First-principles data

Formula & Symmetry & System & Theory & Result \\
\hline
(10$\bar{1}$0) ZnAl$_2$ surface & P$\bar{3}$m1 & 14.5 Å thin film & MACE-MPA-0 (machine-learned potential) & surface energy 0.78 J/m² \\
CuI & P3m1 & sheet, 2 ML & PET-MAD-S 1.6+D3(BJ) (machine-learned potential) & cleavage energy 0.32 J/m² \\